{"formula": "Zn2Si2BN5", "sg": "P21", "xc": "r²SCAN", "volume [Å³ per atom]": 9.2}
{"formula": "U3Si2", "sg": "P4/mbm", "case": "no spin", "xc": "r²SCAN", "volume [Å³ per atom]": 19.6}
{"formula": "LiCaF3", "sg": "R3c, No. 161", "xc": "r²SCAN", "volume [Å³ per atom]": 11.4}
{"formula": "RbTiH4", "sg": "P-4m2, No. 115", "xc": "r²SCAN", "volume [Å³ per atom]": 14.2}
{"formula": "MoAl5B2C2", "sg": "P3m1", "xc": "r²SCAN", "volume [Å³ per atom]": 12.2}
{"formula": "ThSbSe2", "sg": "P-3m1, No. 164", "xc": "r2SCAN+rVV10", "volume [Å³ per atom]": 34.2}
{"formula": "FeGa2Ge", "sg": "P42/mnm", "xc": "r2SCAN+rVV10", "volume [Å³ per atom]": 15.6}
{"formula": "CsMnTe2", "sg": "I-4m2", "xc": "r²SCAN", "volume [Å³ per atom]": 38.0}
{"formula": "BaCu2O2F2", "sg": "I41, No. 80", "xc": "r²SCAN", "volume [Å³ per atom]": 14.2}
{"formula": "Y2Rh2Sn", "sg": "P4/mbm, No. 127", "xc": "PBE", "volume [Å³ per atom]": 21.3}
{"formula": "VMoS2Br2", "sg": "Imm2, No. 44", "xc": "r2SCAN+D4", "volume [Å³ per atom]": 20.5}
{"formula": "Sr2Fe3As4", "sg": "Ccce", "xc": "r²SCAN", "volume [Å³ per atom]": 21.3}